We ran DFT-PBEsol on ScCo₂ZnGe₂ in P-3m1 and found that its cell volume per atom is 14 A^3/atom. When a neutral F vacancy (2-fold site) in Ag2AuGaF6 in C2/m (30-atom cell, from the pure elements) is calculated with DFT (r2SCAN), the formation enthalpy is 4.1 eV. When Ta4FeZn in P4/mcc is calculated with PET-OMat-S (machine-learned potential), the lowest Γ-point phonon frequency excluding acoustic modes (imaginary reported as negative) is 66.00 cm-1. When RuCo5Cu2 in P-6m2 is calculated with WC, the average DOS within approximately ±0.4 eV of the Fermi level is 1.006 states/eV per atom, the spin polarization near the Fermi level is -40.29 % and the max. atomic spin moment ms is 1.614 μ_B. We ran DFT (r2SCAN) on a lead atom occupying an indium lattice site (Pb_In) in Mg₇In₂Ga₂ in C2/m (1 in every 6 substituted) and found that its average DOS within approximately ±0.4 eV of the Fermi level is 0.340 states/eV per atom. When the (10-11) surface plane of Fe₂CoNi₂ in R-3m (6.4 Å slab) is calculated with DFT (r2SCAN), the calculated band gap Eg is 0.0 eV. We ran hybrid DFT (HSE06) on the (100) surface plane of In₅GaP₆ in C2 (12.3 Å slab) and found that its calculated Eg^dir is 1.864 eV. We ran MS1 on a chromium atom occupying a gallium lattice site (Cr_Ga) (site 1 of 2) in GaSe in P-6m2 (1 in every 16 substituted) (remark: doubtful: the moment doesn't fit the electron count, so bands are partly filled on this k-mesh) and found that its total spin moment per cell is 3.111 μ_B and its max. atomic spin moment ms is 3.255 μ_B. We ran DFT-PBEsol on the (110) surface plane of Pd₃ZnIn₂ in P4/mmm (11.2 Å slab) and found that its γ_surf is 1.1 J/m². When HfZr3Ta4Nb4 in Cm is calculated with PET-OMat-S (machine-learned potential), the incompressibility is 136 GPa. We ran AM05 on the (001) surface of Mg3MoN4 in C2/m (12.1 Å film) and found that its ionisation energy is 4.0 eV. When an ultrathin sheet of 1T-HfS₂ (N = 2 layers) is calculated with r2SCAN+D3(BJ), the ionisation energy is 6.7 eV.